Computed values

compound, symmetry, case, functional, remark, result
ordered Hg0.75Zn0.25Te, Amm2, -, PBEsol, -, calculated gap between the highest occupied and lowest unoccupied levels 0.000 eV
hexagonal O3W, P6/mmm, "copper substituting for tungsten, 11.1% Cu-doped", r2SCAN, -, net spin magnetic moment per cell 5 μB; highest spin moment of any atom 1.133 μB
AlB2-type B2Mo, -, "zirconium substituting for molybdenum, 12.5% Zr-doped", LDA, -, density of states within about 0.4 eV of the Fermi energy 0.447 states/eV per atom
ordered W0.8Mo0.2S1.4Se0.6, Cm, "neutral antisite molybdenum on the tungsten sublattice (site 2 of 4), supercell size: 30 atoms, reference: pure elements", r2SCAN, doubtful: it includes the strain energy of another functional's geometry, formation enthalpy -0.3 eV
LaRuZn, P-62m, -, r2SCAN, -, atomic volume 20 Å³/atom
Sr2AuN, R-3m, "(11-20) surface, 5.7 Å film", HSE06, -, "calculated direct gap Eg,dir 0.452 eV"
BiLaO3(10-11), R-3, film 10.2 angstroms in thickness, HSE06, -, surface energy σ 0.6 J/m^2
Y4ZnC2Bi, P-6m2, "(11-20) surface, 5.4 Å film", HSE06, doubtful: it includes the strain energy of another functional's geometry, surface energy σ 1.2 J/m^2
FHZr2, P-4m2, -, PBEsol, -, density of states within about 0.4 eV of the Fermi energy 0.471 states/eV per atom
Al2C4Mo3Nb3, P3m1, "neutral niobium vacancy (site 1 of 3), supercell size: 48 atoms, reference: pure elements", PBEsol, "doubtful: the cells may differ in a second way, such as a distortion that only some of them made, so their differences needn't come from the stated change", formation enthalpy 3.7 eV
CuHfTi(100), P4/nmm, film 7.6 angstroms in thickness, HSEsol, -, density of states within about 0.2 eV of the Fermi energy 0.584 states/eV per atom
Bi2CdK4, R-3m, -, N12-SX, -, calculated VBM–CBM gap 0.8 eV